DFT results

| crystal | case | functional | remark | ¹⁷O NMR quadrupolar coupling parameter C_Q [MHz] | EFG asymmetry parameter η |
|---|---|---|---|---|---|
| non-crystalline In2O3 | O atom (bonded to 3 In at 2.03 to 2.06 Å), defect-free, quenched sample 6 | r2SCAN | such values missed their lab check; a learned potential made the glass | 4.63 | 0.12 |